Simulation summary

| formula | space group | case | theory | remark | result |
|---|---|---|---|---|---|
| cobalt disilicide | - | densely packed, square-faceted A step on the (111) facet, fluorite structure, unreconstructed, single-layer step | PBEsol | the same calculation in r2SCAN+rVV10 missed its lab check | ratio of this step's formation energy per length to that of the close-packed B-type step with a triangular microfacet 1.29; isolated-step energy per unit length (extrapolated from terrace widths of 5.4 to 15.2 Å) 216.8 meV/Å |
| Ni | Fm-3m | A step (close-packed, with a square microfacet) on the (111) surface, unreconstructed, one layer high | RPBE on rescaled PBEsol geometries | the same calculation in r2SCAN+rVV10 missed its lab check | ratio of this step's formation energy per length to that of the close-packed B-type step with a triangular microfacet 1.09; isolated-step energy per unit length (extrapolated from terrace widths of 5.7 to 12.0 Å) 142.1 meV/Å |